{"compound": "the reaction Ru(dmbd)(CO)* → Ru(dmbd)* + CO* on Ru(10-15)", "system": "dmbd: 2,3-dimethylbutadiene", "method": "optB88-vdW//rev-vdW-DF2", "remark": "the same calculation in rev-vdW-DF2 missed its lab check", "activation barrier relative to the adsorbed reactant [eV]": 0.25}